crystal	functional	remark	result
gas-phase reaction BH2Br → BH + HBr	r²SCAN-D4//PBE0-D3(BJ)	not checked against measurements; the saddle lies below the separated products; the program warned about an electronic state	enthalpy of activation at 298 K (one step) 431.1 kJ mol⁻¹
addition channel of the gas-phase CrO2Cl2 + H2O reaction leading to CrO(OH)2Cl2	r²SCAN-D4//ωB97X-D3(BJ)	not checked against measurements	activation enthalpy at 298 K relative to the separated reactants on the singlet surface 105.8 kJ mol⁻¹